Calculated properties

trigonal GaAl3AsSb3 (P3m1), +2.4% uniaxial strain along [0001] by r²SCAN+SOC => E(ε) − E(0) 5.689 meV/atom, uniaxial stress (tension positive) 2.711 GPa
monoclinic NaY2AgSe4 (P2/m), -2% uniaxial strain along [010] by DFT-r2SCAN => E(ε) − E(0) 2.695 meV/atom, uniaxial stress (tension positive) -1.747 GPa
BeCdGeS3O (P1), -2% biaxial strain in the (010) plane by MACE-MPA-0 (machine-learned potential) => E(ε) − E(0) 4.949 meV/atom, average in-plane stress (σxx + σyy)/2 (tensile > 0) -2.108 GPa
ferroelectric LiNbO3, +1% biaxial strain in the (0001) plane by PET-OMat-S+D3(BJ) (machine-learned potential) => E(ε) − E(0) 1.384 meV/atom, average in-plane stress (σxx + σyy)/2 (tensile > 0) 2.052 GPa